{"compound": "Mg at the Σ5 (210)[001] symmetric tilt grain boundary in fcc Al", "system": "1.12 solute atoms per nm²", "method": "DFT (PBEsol)", "remark": "the same calculation in r2SCAN missed its lab check", "energy change on moving the solute from its most stable bulk Al site to the most stable segregation site (negative if bound) [eV]": -0.33}